crystal & space group & system & method & result \\
\hline
1T-TaS2 & P-3m1, trigonal & - & r2SCAN & bulk elastic modulus 36 GPa \\
KAlTe2 & I4/mcm & - & r2SCAN+rVV10 & atomic volume 32 Å³ per atom \\
Rh3NiB3 & R-3, rhombohedral & - & r2SCAN & magnetic moment per atom 0.0 Bohr magnetons per atom \\
Sn3TiGa8Mg4N16 & I-4m2, tetragonal & - & r2SCANh & magnetic moment per atom 0.0 Bohr magnetons per atom \\
Magnéli phase V5O9 & P-1, triclinic & element: V & PBEsol+U+V (U and V by linear response) & maximum local magnetic moment (PBEsol+U+V) 1.51 μB \\
Hf3Ti2Ge3 & P63/mcm & (0001) surface & RPBE & adsorption energy of CO calculated with the RPBE functional -2.011 eV \\
Zn8Fe4SbO32P7 & P1, triclinic & - & r2SCANh & calculated VBM–CBM gap 1.9 eV \\
Ag2VO6As & P-1, triclinic & - & the study of doping limits (r2SCAN, against HSE06's band edges) & EC − EF at the n-type doping limit 0.87 eV; Fermi-level limit for hole doping, measured upward from the top of the valence band 1.17 eV \\
alpha-Fe2O3 & R-3c & element: O, face: (0 1 2) & r2SCAN+U & surface V_O formation energy 2.91 eV \\
TiIn2O5 & Pnma, orthorhombic & - & HSEsol & atomic volume 12 Å³ per atom \\
Fe6CoGe & I4/mmm & - & r2SCAN & formation enthalpy -0.1 eV/atom \\
dolomite-type CaSnB2O6 & - & - & HSE06 & calculated VBM–CBM gap 5.9 eV \\
Cd4SeS3 & Pmn21 & - & HSE06+D3 & atomic volume 25 Å³ per atom \\
Ca2ScTaO6 & P21/c & - & PBEsol & modulus of rigidity 94 GPa; Young's modulus E 237 GPa \\
Y20Si11Sb & Amm2 & - & r2SCAN & formation enthalpy -0.8 eV/atom \\
SnCaTeO6 & P312, trigonal & start: r²SCAN & G0W0@r2SCAN & minimum direct band gap Eg (G0W0 on r2SCAN) 5.70 eV; energy difference between the lowest direct and fundamental quasiparticle gaps (G₀W₀, r²SCAN starting point) 0.29 eV \\